Calculated properties

Task: estimate the DFT (r2SCAN) result for Ba₂Pt₄Ga₃Ge [P4̄m2, tetragonal].
Answer: electric field gradient asymmetry η at the barium nucleus 0.12

Task: estimate the DFT (r2SCAN) result for Mo₂Ni₃Pt₄ [C2/m, monoclinic].
Answer: electric field gradient asymmetry η at the molybdenum nucleus 0.90

Q: What does DFT (r2SCAN) give for Ni₃Ru₂Pt₄ [C2/m, monoclinic]?
A: The electric field gradient asymmetry η at the ruthenium nucleus is 0.87.

Q: What does DFT (r2SCAN) give for TaCoRuIr [Pmmm, orthorhombic]?
A: The electric field gradient asymmetry η at the ruthenium nucleus is 0.25.

Q: What does DFT (r2SCAN) give for Co₂Ni₅Pt₂ [C2/m, monoclinic]?
A: The electric field gradient asymmetry η at the cobalt nucleus is 0.47, the main component V_zz of the EFG tensor at Pt is 4.42 ×10²¹ V/m² and the electric field gradient asymmetry η at the platinum nucleus is 0.33.

Q: What does DFT (r2SCAN) give for BaLa₈Ir₅ [C2/m, monoclinic]?
A: The electric field gradient asymmetry η at the barium nucleus is 0.24.

Q: What does DFT (r2SCAN) give for BaMg₅Au₃ [Cmcm, orthorhombic]?
A: The electric field gradient asymmetry η at the barium nucleus is 0.17.

Task: estimate the DFT (r2SCAN) result for La₂ScAu₂ [P4/mbm, tetragonal].
Answer: electric field gradient asymmetry η at the lanthanum nucleus 0.57

Q: What does DFT (r2SCAN) give for Ti₂RuPt₅ [Pbam, orthorhombic]?
A: The electric field gradient asymmetry η at the ruthenium nucleus is 0.12.

Task: estimate the r2SCAN+rVV10 result for LiHgGaCl₄ [C2/m, monoclinic].
Answer: electric field gradient asymmetry η at the lithium nucleus 0.27, main component V_zz of the EFG tensor at Hg 1.80 ×10²¹ V/m² and electric field gradient asymmetry η at the mercury nucleus 0.30

Task: estimate the DFT (r2SCAN) result for NiPt₆Ga [P4/mmm, tetragonal].
Answer: electric field gradient asymmetry η at the gallium nucleus 0.76

Task: estimate the DFT (r2SCAN) result for Rh2Pt8Sb [C2/m].
Answer: electric field gradient asymmetry η at the rhodium nucleus 0.15

Q: What does DFT (r2SCAN) give for Sr2RhAu [Amm2]?
A: The electric field gradient asymmetry η at the rhodium nucleus is 0.10, the main component V_zz of the EFG tensor at Au is 25.5 ×10²¹ V/m², the electric field gradient asymmetry η at the gold nucleus is 0.78, the magnitude of the Au quadrupole coupling constant is 337 MHz and the Au NQR frequency ν_NQR (highest line) is 185 MHz.

Q: What does DFT (r2SCAN) give for Ta₂Ni₂Pt [P4/mbm, tetragonal]?
A: The electric field gradient asymmetry η at the tantalum nucleus is 0.76.

Q: What does DFT (r2SCAN) give for AcNpPO₂ [Cmcm, orthorhombic]?
A: The electric field gradient asymmetry η at the phosphorus nucleus is 0.37, the main component V_zz of the EFG tensor at O is -0.47 ×10²¹ V/m² and the electric field gradient asymmetry η at the oxygen nucleus is 0.37.

Task: estimate the DFT (r2SCAN) result for Ta14WIr [Cmmm].
Answer: electric field gradient asymmetry η at the tungsten nucleus 0.11, main component V_zz of the EFG tensor at Ir 4.24 ×10²¹ V/m², electric field gradient asymmetry η at the iridium nucleus 0.93, magnitude of the Ir quadrupole coupling constant 83.7 MHz and Ir NQR frequency ν_NQR (highest line) 47.5 MHz